Simulation summary

When a (100)-oriented surface of SnPt2 [I4/mmm] (9.8-Å-thick slab) is calculated with r²SCAN, the average nearest-neighbor distance is 2.641 Å, the separation of the film's two opposite outermost atomic planes is 8.544 Å and the shortest interatomic distance d_min is 2.570 Å.
We ran r2SCAN+D3(BJ)-ATM+SOC on a neutral Se monovacancy (site 3 of 3) in Pt4HfS4Se6 [C2/m] (supercell size: 30 atoms, reference: pure elements) (remark: doubtful: it includes the strain energy of another functional's geometry) and found that its formation enthalpy is 2.18 eV.